| compound | space group | system | functional | lattice strain perpendicular to the (0001) planes [%] |
|---|---|---|---|---|
| Rb4TiPtBr12 | P-3m1 | -0.8% biaxial strain in the (0001) plane | PBEsol | 0.248 |
| dhcp aluminum | - | +1% biaxial strain parallel to (0001) | PBE | -0.411 |
| GaAlAsSb | P3m1 | -2% biaxial strain in the (0001) plane | PBEsol | 0.948 |
| Sn₄SSe₅Te₂ | P3m1, trigonal | +1% biaxial strain parallel to (0001) | PBE+D3(BJ) | -1.036 |
| Li₂MgSnGe₂ | R3m, rhombohedral | -0.8% biaxial strain parallel to (0001) | PBE | 0.365 |
| Al₂PAs | P3m1, trigonal | -2% biaxial strain parallel to (0001) | LDA | 1.134 |
| Ga₄AlP₂As₃ | R3m, rhombohedral | -0.75% biaxial strain parallel to (0001) | PBEsol | 0.353 |
| AlBN2 | P3m1 | -1.2% biaxial strain in the (0001) plane | PBEsol | 0.423 |
| HfZrSe₄ | P3̄m1, trigonal | +1.5% biaxial strain parallel to (0001) | PBE+D3(BJ) | -0.609 |
| ZnSnN₂ (zinc tin nitride) | R3m, rhombohedral | -1% biaxial strain parallel to (0001) | r²SCAN | 0.624 |
| CrTi₆C₄Al | P6̄m2, hexagonal | -0.5% biaxial strain parallel to (0001) | PBE | 0.297 |
| Cd3Hg2Zn2Te7 | R3m | +1.5% biaxial strain in the (0001) plane | PBE | -1.049 |
| ZrW₃TiC₅ | R3m, rhombohedral | +2.4% biaxial strain parallel to (0001) | PBEsol | -2.026 |
| Cu₆TeSe₅ | P3m1, trigonal | +1% biaxial strain parallel to (0001) | PBE | -0.510 |
| MgZnO₂ | R3m, rhombohedral | +0.5% biaxial strain parallel to (0001) | PBE | -0.339 |
| Ga3Al2As4Sb | R3m | +2.4% biaxial strain in the (0001) plane | PBEsol | -1.144 |
| SrTiNi2Bi2 | R3m | +1.6% biaxial strain in the (0001) plane | PBEsol | -1.645 |
| CrMoC2 | R-3m | +1% biaxial strain in the (0001) plane | PBE | -0.961 |
| Ge2SbAsTe5 | P3m1 | +0.8% biaxial strain in the (0001) plane | rev-vdW-DF2 | -0.809 |
| Ga₅AlN₆ | P3m1, trigonal | -2.4% biaxial strain parallel to (0001) | PBEsol | 1.180 |
| NbMoN₂ | P3̄m1, trigonal | -1% biaxial strain parallel to (0001) | r²SCAN | 0.492 |
| MoReS₃Se | P3m1, trigonal | +1% biaxial strain parallel to (0001) | PBE+D3(BJ) | -0.842 |
| BeZnS₂ | R3m, rhombohedral | +3% biaxial strain parallel to (0001) | PBEsol | -1.539 |
| PbZnS₂ | R3̄m, rhombohedral | -4.5% biaxial strain parallel to (0001) | rev-vdW-DF2 | 4.734 |
| Mo₂S₂SeTe | P3m1, trigonal | +1.2% biaxial strain parallel to (0001) | PBE+D3(BJ) | -0.459 |
| wurtzite CdS | P63mc | -1.6% biaxial strain in the (0001) plane | PBE | 1.401 |
| KLiNb₂O₆ | R3, rhombohedral | -3% biaxial strain parallel to (0001) | PBE | 2.277 |
| Zr₂Ti₂VN₅ | R3̄m, rhombohedral | +0.8% biaxial strain parallel to (0001) | PBEsol | -0.692 |
| RuCo₂Ni₂Si₁₀ | R3̄m, rhombohedral | +1% biaxial strain parallel to (0001) | PBEsol | -0.702 |
| SnGeTe₂ | R3̄m, rhombohedral | +1.6% biaxial strain parallel to (0001) | r²SCAN | -1.295 |
| TaVN₂ | P6̄, hexagonal | +2% biaxial strain parallel to (0001) | PBE | -0.805 |
| Pb₂CaI₆ | P3m1, trigonal | +0.75% biaxial strain parallel to (0001) | PBE+D3(BJ) | -0.683 |